TM predicts that AgInSe2 in R-3m (-0.75% biaxial strain in the (11-20) plane) has a density of states within about 0.2 eV of the Fermi level of 0.254 states/eV per atom and a mean Fermi velocity of 3.664 10⁵ m/s.

r²SCAN predicts that rhombohedral MgLaAg2 in R-3m, rhombohedral has a density of states within about 0.2 eV of the Fermi level of 0.771 states/eV per atom, a mean Fermi velocity of 4.666 10⁵ m/s, a Drude plasma energy (mean over directions) of 4.930 eV, a Drude plasma energy (in the basal plane) of 5.492 eV, a Drude plasma energy (along c) of 3.549 eV and a resistivity times mean free path, ρλ (mean over directions) of 11.61 10⁻¹⁶ Ω m².

r²SCAN+D3(BJ) predicts that γ-TiCu (+3% biaxial strain in the (110) plane) has a density of states within about 0.2 eV of the Fermi level of 0.574 states/eV per atom, a mean Fermi velocity of 4.021 10⁵ m/s, an energy relative to the unstrained cell of 20.39 meV/atom and a mean in-plane stress, positive in tension of 7.541 GPa.

r²SCAN gives tetragonal AgAl3 in P4/nmm, tetragonal (remark: doubtful: the k-mesh, or the interpolation on it, may be too coarse) a density of states within about 0.2 eV of the Fermi level of 0.287 states/eV per atom.

r²SCAN gives trigonal ordered Ta0.5Nb1.5CN in P3m1, trigonal a density of states within about 0.2 eV of the Fermi level of 0.493 states/eV per atom.

WC gives cubic YTiPdCu in F-43m, cubic a density of states within about 0.2 eV of the Fermi level of 1.295 states/eV per atom, a mean Fermi velocity of 2.566 10⁵ m/s, a spin polarisation near the Fermi level of 35.17 % and a largest spin moment on one atom of 0.659 μB.

HSE06 predicts that tetragonal Ti4TaCu3 in P4/mmm, tetragonal (remark: doubtful: it relaxed to a cell whose proportions differ from the given one's by over 8%) has a density of states within about 0.2 eV of the Fermi level of 0.906 states/eV per atom.

r²SCAN+D3(BJ) gives cubic ordered InAs0.25P0.75 in Pm-3m, cubic (-2% uniaxial strain along [110]) a density of states within about 0.2 eV of the Fermi level of 0.540 states/eV per atom.

HSEsol predicts that monoclinic InGa3NAs3 in Pm, monoclinic (+2% biaxial strain in the (010) plane) has a density of states within about 0.2 eV of the Fermi level of 0.024 states/eV per atom, an energy relative to the unstrained cell of 9.699 meV/atom and a mean in-plane stress, positive in tension of 3.753 GPa.

LDA predicts that hexagonal CdCu in P-6m2, hexagonal has a density of states within about 0.2 eV of the Fermi level of 0.299 states/eV per atom and a mean Fermi velocity of 11.81 10⁵ m/s.

optPBE-vdW gives tetragonal Ti3Mo2Pt in P4/mmm, tetragonal a density of states within about 0.2 eV of the Fermi level of 1.039 states/eV per atom.

HSEsol predicts that monoclinic ordered Hf0.25Zr0.75C in Cm, monoclinic (on the lattice of HfZr3B4) has a density of states within about 0.2 eV of the Fermi level of 0.107 states/eV per atom.